According to MGGAC, RuRh [I41/amd] has a D(E) averaged from about 0.2 eV below to about 0.2 eV above E$_F$ of 1.192 states/eV per atom and an average Fermi velocity of 5.067 10⁵ m/s.

According to r²SCANh, BaSrMgMoO6 [F-43m] has a volume of 12.7 A^3/atom.

According to PET-OMAD-S (machine-learned potential), In$_3$NaP$_2$Se$_2$ [P-4m2] has a volume of 27.9 A^3/atom.

According to PBEsol, AsSeTa [Pbcm] has a lowest zone-center optical phonon frequency (negative if imaginary) of 67.52 cm^-1.

According to PBEsol, I$_4$LiNa$_2$Tl [Cmmm] has a static dielectric constant ε$_0$ of 12.8.

According to MS1, AlInN$_5$Sc$_3$ [R3m] has a formation energy of -1.33 eV/atom.

At the PBEsol+DMFT level, B2 AlRh [Pm-3m] (+2% uniaxial strain along [110], other dimensions held) shows a largest local d moment surviving at long times in the paramagnet of 0.000 Bohr magnetons, a largest instantaneous d-shell magnetic moment of 1.125 Bohr magnetons and a mass enhancement factor of 1.077.

According to r2SCAN, Ca$_6$Se$_8$Zr [Fm-3m] (+2.4% biaxial strain in the (111) plane) has an E$_{strained}$ − E$_{unstrained}$ of 8.305 meV/atom and an average of the two in-plane principal stresses (tension taken as positive) of 1.971 GPa.